r2SCAN (VASP, unrelaxed) run on Al_i in the a-Ti₀.₅₀Si₀.₅₀ layer of a contact to Si (site 1, coordination 2 Ti + 6 Si, wide sample #3) finished: ΔE_seg (bulk reference) = 0.59 eV, ΔSBH for electrons = 0.009 eV
r2SCAN (VASP, unrelaxed, k points: 2) run on B_Si in the film at the a-Ti₀.₅₀Si₀.₅₀/Si interface (sample 1, site 8, neighbors: 7 Ti, 1 Si) finished: ΔE_seg (bulk reference) = -1.21 eV, ΔSBH for electrons = 0.02 eV
r2SCAN (our DFT code, on VASP's structure) run on S for Si in plane 1 (site 1, with 4 Si as neighbours) at a contact of amorphous Ni0.50Si0.50 on Si, sample 3 finished: ΔE_seg (bulk reference) = -1.49 eV, ΔSBH for electrons = -0.666 eV
HSE06+SOC run on a-Ti₀.₃₃Si₀.₆₇/Si interface model 2 with P_Si in plane 3 (site 1, 4 Si in the first shell) finished: ΔE_seg (bulk reference) = -0.83 eV, ΔSBH for electrons = -0.624 eV
r2SCAN (VASP, unrelaxed, k points: 2) run on phosphorus interstitial at site 1 (1 Ti, 2 Ge and 4 Si neighbours) in an amorphous Ti₀.₅₀(Si,Ge)0.50 contact layer on Si₀.₅Ge₀.₅ (sample 14) finished: ΔE_seg (bulk reference) = 2.48 eV, ΔSBH for electrons = 0.057 eV
HSE06 (VASP, unrelaxed) run on Ga for Si in plane 2 (site 6, with 2 Ti and 4 Si as neighbours) at a contact of amorphous Ti0.50Si0.50 on Si, wide sample 3 finished: ΔE_seg (bulk reference) = -1.19 eV, ΔSBH for electrons = 0.081 eV
HSE06 (VASP, unrelaxed, k points: 2) run on a-Ti₀.₅₀Si₀.₅₀/Si interface model 26 with As_Si in plane 4 (site 4, 4 Si in the first shell) finished: ΔE_seg (bulk reference) = -0.19 eV, ΔSBH for electrons = -0.483 eV
r2SCAN (VASP, relaxed, k points: 4) run on P for Si in plane 2 (site 1, with 3 Ge and 1 Si as neighbours) at a contact of amorphous Ni0.50(Si,Ge)0.50 on Si0.5Ge0.5, sample 4 finished: ΔE_seg (bulk reference) = -1.03 eV, ΔSBH for electrons = -0.303 eV, extra volume due to the impurity atom = 0.0106 Å^3
r2SCAN (VASP, relaxed) run on a-Ni₀.₅₀Si₀.₅₀/Si interface model 3 with B_Si in plane 2 (site 2, 4 Si in the first shell) finished: ΔE_seg (bulk reference) = -0.11 eV, ΔSBH for electrons = 0.303 eV, extra volume due to the impurity atom = -13.1 Å^3
HSE06+SOC run on substitutional Sn on the Si site (site 1, 4 Ti and 3 Ge neighbors) in the amorphous Ti₀.₆₂(Si,Ge)0.38 contact film on Si₀.₅Ge₀.₅ (sample 3) finished: ΔE_seg (bulk reference) = 0.33 eV, ΔSBH for electrons = -0.034 eV
r2SCAN (VASP, unrelaxed, k points: 4, spin orbit: False) run on In-for-Ge substitution at plane 3, site 3 (2 Ge + 2 Si coordination) in a-Ti₀.₅₀(Si,Ge)0.50-on-Si₀.₅Ge₀.₅ contact sample 10 finished: ΔE_seg (bulk reference) = -0.39 eV, ΔSBH for electrons = 0.357 eV
r2SCAN (VASP, relaxed, cutoff ev: 500) run on C in a void of the film (site 2, with 1 Ti as neighbours) at a contact of amorphous Ti0.50Si0.50 on Si, sample 4 finished: ΔE_seg (bulk reference) = -1.04 eV, ΔSBH for electrons = 0.188 eV, extra volume due to the impurity atom = 13.0 Å^3
r2SCAN (VASP, relaxed) run on a-Ti₀.₅₀Si₀.₅₀/Si interface model 21 with S_Si in plane 3 (site 2, 4 Si in the first shell) finished: ΔE_seg (bulk reference) = -1.33 eV, ΔSBH for electrons = -0.555 eV, extra volume due to the impurity atom = -0.00499 Å^3
HSE06+SOC run on Se substituting for Si in atomic plane 4 of the interface between amorphous Ti₀.₃₃(Si,Ge)0.67 and Si₀.₅Ge₀.₅ (site 2, coordinated by 3 Ge and 1 Si, sample 4) finished: ΔE_seg (bulk reference) = -0.44 eV, ΔSBH for electrons = -0.574 eV
r2SCAN (our DFT code, on VASP's structure) run on boron replacing silicon at site 3 (surrounded by 3 Co and 2 Si) in atomic plane 1 of sample 4 of an amorphous Co₀.₅₀Si₀.₅₀ contact on silicon finished: ΔE_seg (bulk reference) = 0.28 eV, ΔSBH for electrons = 0.130 eV
r2SCAN (VASP, relaxed) run on tin replacing silicon at site 1 (surrounded by 3 Ti and 3 Si) in atomic plane 1 of sample 7 of an amorphous Ti₀.₅₀Si₀.₅₀ contact on silicon finished: ΔE_seg (bulk reference) = -0.46 eV, ΔSBH for electrons = -0.037 eV, extra volume due to the impurity atom = 8.12 Å^3